| formula | system | functional | result |
|---|---|---|---|
| zinc blende AlN with Sc on 20.8% of the cation sites | stress-free, one quasi-random Al38Sc10N48 cell | r2SCAN+rVV10 | volume per cation site 22.31 Å³ |
| polar orthorhombic (Pca21) ZrO2 with La on 6.25% of the cation sites and compensating vacancies on 1.56% of the O sites | (001) film at -2% biaxial strain, one quasi-random Zr30La2O63 cell | r2SCAN+rVV10 | volume per cation site 33.66 Å³; mean polar displacement of the anions from their fluorite sites 0.295 Å; mean in-plane stress (positive if tensile) -8.6 GPa |
| wurtzite AlN with 4.17% Mg and 4.17% Ge on the cation sublattice | fully relaxed, single Al44Mg2Ge2N48 SQS | r2SCAN+rVV10 | volume per cation site 20.95 Å³; c/a ratio 1.603; mean internal parameter u 0.3816 |
| strontium-doped Hf0.5Zr0.5O2 in the polar Pca2_1 phase, Sr on 9.38% of cation sites with compensating V_O on 4.69% of O sites | fully relaxed, single Zr15Hf14Sr3O61 SQS | r2SCAN+rVV10 | volume per cation site 34.53 Å³; mean polar displacement of the anions from their fluorite sites 0.231 Å |